Q: What does RPBE give for a single Bi adatom on bare cubic TaN(100), distorted (unreacted with the surface) (remark: the same calculation in r2SCAN+rVV10 missed its lab check; a soft, vacancy-free slab, unlike the real crystal)?
A: The single-atom adsorption strength relative to the gas-phase atom (higher = more strongly bound) is 2.07 eV.

Task: estimate the HSE06+D3(BJ)//r²SCAN+rVV10 result for a single Ni adatom on bare α-Al2O3(0001) (unreacted with the surface) (remark: the same calculation in r2SCAN+rVV10 missed its lab check).
Answer: single-atom adsorption strength relative to the gas-phase atom (higher = more strongly bound) 1.75 eV

Q: What does r²SCAN+rVV10 give for an individual Au atom on an uncovered TiC(100) substrate (without surface reaction) (remark: this method missed its lab check)?
A: The single-atom adsorption strength relative to the gas-phase atom (higher = more strongly bound) is 2.44 eV.

Q: What does rev-vdW-DF2 give for one adsorbed gold atom on a dimerized Si(100)-(2×1) surface whose dimer atoms each carry a single hydrogen atom (surface reaction allowed) (remark: the same calculation in r2SCAN+rVV10 missed its lab check; it reacts with the surface, and a lower structure may well be missing)?
A: The single-atom adsorption strength relative to the gas-phase atom (higher = more strongly bound) is 2.14 eV.

Task: estimate the r²SCAN+rVV10 result for a single Ru adatom on a free monolayer of MoS2, with one top S in 16 missing (without surface reaction) (remark: this method missed its lab check).
Answer: single-atom adsorption strength relative to the gas-phase atom (higher = more strongly bound) 4.86 eV

Task: estimate the HSE06+D3(BJ)//r²SCAN+rVV10 result for Ir_1 on bare monoclinic HfO₂(1̄11) (without surface reaction) (remark: the same calculation in r2SCAN+rVV10 missed its lab check; rests on an intact structure that is metastable against reacting with the surface).
Answer: single-atom adsorption strength relative to the gas-phase atom (higher = more strongly bound) 2.73 eV

Q: What does rev-vdW-DF2 give for one silver atom adsorbed on the bare (0001) face of β-phase Si₃N₄ (without surface reaction) (remark: the same calculation in r2SCAN+rVV10 missed its lab check; the surface is metastable, as it has a lower form)?
A: The single-atom adsorption strength relative to the gas-phase atom (higher = more strongly bound) is 2.06 eV.

Q: What does RPBE give for one Rh atom adsorbed on O-covered TiN(111) (1 ML O at the positions of the next N plane) (without surface reaction) (remark: the same calculation in r2SCAN+rVV10 missed its lab check; an idealized termination)?
A: The single-atom adsorption strength relative to the gas-phase atom (higher = more strongly bound) is 1.60 eV.

Task: estimate the rev-vdW-DF2 result for a single Mo adatom on α-cristobalite SiO2(101) with 4.9 NH2 per nm² (unreacted with the surface) (remark: the same calculation in r2SCAN+rVV10 missed its lab check; the surface is metastable, as it has a lower form).
Answer: single-atom adsorption strength relative to the gas-phase atom (higher = more strongly bound) 0.50 eV

Q: What does RPBE give for a single Sb adatom on Ru(0001) (unreacted with the surface) (remark: the same calculation in r2SCAN+rVV10 missed its lab check)?
A: The single-atom adsorption strength relative to the gas-phase atom (higher = more strongly bound) is 3.93 eV.

Q: What does HSE06+D3(BJ)//r²SCAN+rVV10 give for a single Ag adatom on bare GaN(10-10) (unreacted with the surface) (remark: the same calculation in r2SCAN+rVV10 missed its lab check)?
A: The single-atom adsorption strength relative to the gas-phase atom (higher = more strongly bound) is 1.52 eV.

Task: estimate the HSE06+D3(BJ)//r²SCAN+rVV10 result for a single Ir adatom on monolayer h-BN (without surface reaction) (remark: the same calculation in r2SCAN+rVV10 missed its lab check).
Answer: single-atom adsorption strength relative to the gas-phase atom (higher = more strongly bound) 0.78 eV